ditantalum silicide (Ta$_2$Si) (space group No. 140) by LDA -> density of states within about 0.4 eV of the Fermi level 0.603 states/eV per atom
ζ′-SnAu$_5$, In$_{\mathrm{Au}}$ defect (next to 10 Au and 2 Sn), 1 in 20 by optB88-vdW (remark: doubtful) -> density of states within about 0.4 eV of the Fermi level 0.257 states/eV per atom
fluorite-type PtSn2 (space group Fm-3m), Cu substituting for Pt, 12.5% Cu by r²SCAN -> density of states within about 0.4 eV of the Fermi level 0.326 states/eV per atom
SrCoSi (space group P4/nmm), neutral N interstitial, 24-atom cell by r2SCAN-L -> density of states within about 0.4 eV of the Fermi level 0.561 states/eV per atom
D022 TiAl3 (space group I4/mmm), W substituting for Ti, 1 in 9 by optB88-vdW -> density of states within about 0.4 eV of the Fermi level 0.409 states/eV per atom
Zn$_7$Ir$_3$ (space group No. 2), Hg$_{\mathrm{Zn}}$ defect (site 4 of 4), 1 in 21 by r2SCAN+rVV10 -> density of states within about 0.4 eV of the Fermi level 0.273 states/eV per atom
Sn$_3$In$_4$Au$_4$Sb (space group No. 1), V$_{\mathrm{In}}$ (q = 0) defect (next to 4 Au, 3 In and 3 Sn), 36-atom cell by r²SCAN -> density of states within about 0.4 eV of the Fermi level 0.365 states/eV per atom
Ba4Co4SiGe3 (space group I4mm) by SOGGA -> density of states within about 0.4 eV of the Fermi level 0.781 states/eV per atom
Pd$_2$HfTe$_6$ (space group No. 164) by TM -> density of states within about 0.4 eV of the Fermi level 0.493 states/eV per atom
Sn$_4$ZnCo$_2$ (space group No. 166), Zn$_{\mathrm{Co}}$ (q = 0) defect, 28-atom cell by GGA-PBEsol -> density of states within about 0.4 eV of the Fermi level 0.491 states/eV per atom
IrRh7 (space group Fm-3m) by N12 -> density of states within about 0.4 eV of the Fermi level 1.417 states/eV per atom
RuRhAl12 (space group Amm2), neutral Al vacancy (next to 9 Al and 2 Ru), 28-atom cell by HISS -> density of states within about 0.4 eV of the Fermi level 0.225 states/eV per atom
Mg5Ag4Cu (space group P4/mmm), neutral Ag vacancy (8-fold site), 40-atom cell by GGA-PBEsol -> density of states within about 0.4 eV of the Fermi level 0.293 states/eV per atom
BaCu (space group R-3m), Sr substituting for Ba, 1 in 14 by BEEF-vdW -> density of states within about 0.4 eV of the Fermi level 0.780 states/eV per atom
Pd$_6$CaAs$_4$ (space group No. 187), Si$_{\mathrm{As}}$ defect (9-fold site), 1 in 12 by HSE -> density of states within about 0.4 eV of the Fermi level 0.397 states/eV per atom
InCoRhHf (space group No. 119) by r²SCAN -> density of states within about 0.4 eV of the Fermi level 0.311 states/eV per atom, largest spin moment on one atom 1.508 μB
Heusler Co$_2$FeGe, Al$_{\mathrm{Ge}}$ defect, 1 in 8 by N12 -> density of states within about 0.4 eV of the Fermi level 1.220 states/eV per atom, spin polarisation near the Fermi level -67.72 %, net spin moment of the cell 40.87 μB, largest spin moment on one atom 2.643 μB
PtBaP$_2$ (space group No. 10), Pd$_{\mathrm{Pt}}$ defect, 1 in 8 by GGA-PBEsol -> density of states within about 0.4 eV of the Fermi level 0.140 states/eV per atom
CoMg (space group No. 227), Co$_{\mathrm{Mg}}$ (q = 0) defect, 24-atom cell by GGA-PBEsol -> density of states within about 0.4 eV of the Fermi level 1.045 states/eV per atom, spin polarisation near the Fermi level -46.05 %, net spin moment of the cell 15.02 μB, largest spin moment on one atom 1.590 μB
AlGa$_2$N$_2$As (space group No. 156) by mBEEF -> density of states within about 0.4 eV of the Fermi level 0.095 states/eV per atom
Pt$_3$RhCa$_2$Si$_4$ (space group No. 115) by r2SCAN+SOC -> density of states within about 0.4 eV of the Fermi level 0.386 states/eV per atom
SnGa$_3$Au$_4$Ba$_2$ (space group No. 115) by r2SCAN+SOC -> density of states within about 0.4 eV of the Fermi level 0.447 states/eV per atom
Au$_8$Ca$_8$ZrBa$_{15}$ (space group No. 107) by vdW-DF2 -> density of states within about 0.4 eV of the Fermi level 1.107 states/eV per atom
Cu$_2$WHf$_5$ (space group No. 69) by GGA-PBEsol -> density of states within about 0.4 eV of the Fermi level 0.993 states/eV per atom
Al$_5$FeSc (space group No. 123), Ni$_{\mathrm{Fe}}$ defect, 1 in 4 by GGA-PBEsol -> density of states within about 0.4 eV of the Fermi level 0.393 states/eV per atom
Ag$_3$Ti$_3$S$_8$ (space group No. 166), Ti$_{\mathrm{i}}$ (q = 0) defect, 28-atom cell by r2SCAN+D3(BJ)-ATM (remark: doubtful: the cells may differ in a second way, such as a distortion that only some of them made, so their differences needn't come from the stated change) -> density of states within about 0.4 eV of the Fermi level 0.428 states/eV per atom
CrSb$_3$S$_8$ (space group No. 166) by r2SCAN+rVV10 -> density of states within about 0.4 eV of the Fermi level 0.287 states/eV per atom, spin polarisation near the Fermi level -9.15 %, largest spin moment on one atom 2.583 μB
Al$_2$Pd (space group No. 62), Au$_{\mathrm{Pd}}$ defect, 1 in 8 by r²SCAN -> density of states within about 0.4 eV of the Fermi level 0.220 states/eV per atom
Y3Pd3Ag2 (space group P63/mcm), neutral Ag-on-Y antisite, 32-atom cell by HSE -> density of states within about 0.4 eV of the Fermi level 0.461 states/eV per atom
La3PSe2 (space group Immm), neutral La vacancy (site 1 of 2), 30-atom cell by r2SCAN+SOC -> density of states within about 0.4 eV of the Fermi level 0.406 states/eV per atom
hcp Ag (space group P63/mmc), Ni substituting for Ag, 1 in 36 by r²SCAN -> density of states within about 0.4 eV of the Fermi level 0.324 states/eV per atom
LaRhSiN (space group P4/nmm), neutral Si-on-Rh antisite, 32-atom cell by HSE -> density of states within about 0.4 eV of the Fermi level 0.260 states/eV per atom